compound	space group	functional	result
zinc tungstate	C2/c	rVV10	wavenumber of the lowest-lying optical phonon at the Brillouin zone centre (negative if imaginary) 63.16 cm⁻¹
CdMoN$_2$	P6$_3$/mmc	GGA-PBEsol	formation enthalpy -0.17 eV per atom